Simulation summary

1. Sr2LuBiO6 in C2/m, under biaxial strain of -1.6% in the (010) plane: hybrid DFT (HSE06) mean atomic volume 14.3 A^3/atom